Calculated properties

| crystal | system | method | remark | result |
|---|---|---|---|---|
| a Si vacancy with added 2 H near the interface of Si2N2O on Si(001) | 3.5 Å into the Si from interface 1 | DFT (r2SCAN) | one site in one model; a broken-symmetry spin state; an unsure charge correction; not checked against measurements | passivation reaction energy (negative if exothermic) exchanging atoms with H2 molecules (Fermi level at mid-gap of Si) -2.48 eV |
| C dangling bond (backed by three C) with added H near the interface of SiO2 on diamond(111) | 0.9 Å into the diamond from interface 2 | HISS | one site in one model; a lower structure may be missing; not checked against measurements | passivation reaction energy (negative if exothermic) exchanging atoms with H2 molecules (Fermi level at mid-gap of diamond) -2.27 eV |
| Si substituting for Al, with H added, near the a-Al2O3/a-InGaZnO4 interface | at a depth of 0.9 Å in amorphous Al2O3 from interface 1 | HISS | one site in one model; the passivant doesn't stay bonded at the defect; not checked against measurements | passivation reaction energy (negative if exothermic) exchanging atoms with H2 molecules (Fermi level at mid-gap of amorphous InGaZnO4) -2.05 eV |
| N on O's site with added H near the interface of amorphous HfO2 on amorphous InGa3Zn2O8 | 0.6 Å into the amorphous InGa3Zn2O8 from interface 1 | HISS | one site in one model; includes a wider rearrangement of the stack; an unsure charge correction; the passivant doesn't stay bonded at the defect; not checked against measurements | passivation reaction energy (negative if exothermic) exchanging atoms with H2 molecules (Fermi level at mid-gap of amorphous InGa3Zn2O8) -1.92 eV |
| Si on Ga's site with added H near the interface of pseudomorphic Al0.25Ga0.75N on GaN(0001) | 4.2 Å into the Al0.25Ga0.75N from interface 1, the Ga face, (0001), of GaN against Al0.25Ga0.75N | DFT (r2SCAN) | one site in one model; the passivant doesn't stay bonded at the defect; its depth differs with its charge; not checked against measurements | passivation reaction energy (negative if exothermic) exchanging atoms with H2 molecules (Fermi level at mid-gap of GaN) 1.23 eV |
| N dangling bond + H, backed by two Si, near the interface of Si3N4 on polar Al0.25Ga0.75N faces | a-Si3N4, 2.8 Å from interface 1 on metal-polar Al0.25Ga0.75N(0001) | hybrid DFT (HSE06) | one site in one model; a lower structure may be missing; not checked against measurements | passivation reaction energy (negative if exothermic) exchanging atoms with H2 molecules (Fermi level at mid-gap of Al0.25Ga0.75N) -2.18 eV |
| complex of one oxygen vacancy and 2 hydrogen atoms near the interface of amorphous Al2O3 with the β-Ga2O3(-201) substrate | 3.3 Å inside β-phase Ga2O3 from interface #1 | DFT (r2SCAN) | one site in one model; includes a wider rearrangement of the stack; its depth differs with its charge; not checked against measurements | passivation reaction energy (negative if exothermic) exchanging atoms with H2 molecules (Fermi level at mid-gap of β-Ga2O3) -1.23 eV |
| In on Si's site with added H near the interface of SiO2 on Si0.75Ge0.25(001) strained to Si | 3.5 Å into the Si0.75Ge0.25 from interface 1 | DFT (r2SCAN) | one site in one model; not checked against measurements | passivation reaction energy (negative if exothermic) exchanging atoms with H2 molecules (Fermi level at mid-gap of Si0.75Ge0.25) 0.51 eV |